Computed values

Within r²SCAN, F-43m 3C-SiC with 0.926% P occupancy of the C site (4.5×10²⁰ cm⁻³) (periodically repeated neutral impurity with -43m point symmetry, at the pure host's r2SCAN lattice constants) (remark: not checked against measurements) is found to have a mean P nearest-neighbour bond length of 2.146 Å, a P displacement from the substitutional site of 0.00 Å and an avg. NN bond length of the replaced host atom (undoped) of 1.887 Å.
Within r2SCAN+rVV10, phosphorus-doped 2H-MoS2 (P63/mmc) at a doping concentration of 2.3×10²¹ cm⁻³ (6.25% of S sites) (bulk layered crystal, periodic array of neutral dopants, at the undoped r2SCAN+rVV10 lattice, site symmetry 3m) (remark: not checked against measurements) is found to have a mean P nearest-neighbour bond length of 2.406 Å, a P displacement from the substitutional site of 0.06 Å and an avg. NN bond length of the replaced host atom (undoped) of 2.405 Å.
Within r²SCAN, Si3Ge (P-4m2) doped with 2.5×10²⁰ cm⁻³ phosphorus (0.694% of the Si sites) (ordered alloy, periodic array of neutral dopants, site beside 4 Si, at the undoped r2SCAN lattice, site symmetry -42m) (remark: not checked against measurements; another form is close in energy, and other methods may prefer it) is found to have a mean P nearest-neighbour bond length of 2.352 Å, a P displacement from the substitutional site of 0.00 Å and an avg. NN bond length of the replaced host atom (undoped) of 2.362 Å.
Within r2SCAN+rVV10, phosphorus-doped 2H-MoTe2 (P63/mmc) at a doping concentration of 1.6×10²¹ cm⁻³ (6.25% of Te sites) (bulk layered crystal, periodic array of neutral dopants, at the undoped r2SCAN+rVV10 lattice, site symmetry 3m) (remark: not checked against measurements) is found to have a mean P nearest-neighbour bond length of 2.388 Å, a P displacement from the substitutional site of 0.35 Å and an avg. NN bond length of the replaced host atom (undoped) of 2.722 Å.